Compound; Space group; System; Method; Result
CsSiO6I; P312; -; PBE0+SOC; "theoretical minimum vertical band gap 5.966 eV; arithmetic mean of the Voigt and Reuss shear moduli 32.93 GPa; VRH Young's modulus 84.96 GPa; C11 208.2 GPa; C12 81.27 GPa; C13 15.86 GPa"
AuH₂Li; R3̄m; -3% axial strain in the [112̄0] direction; HSE06; "theoretical minimum vertical band gap 1.093 eV; strain energy per atom 1.523 meV/atom; σ (uniaxial, tension positive) -1.569 GPa"
Zn2Hg2Se3Te; P3m1; -; TASK; theoretical minimum vertical band gap 0.726 eV
Al₄AsIn₃P₆; R3m; -; RS-DDH; theoretical minimum vertical band gap 2.189 eV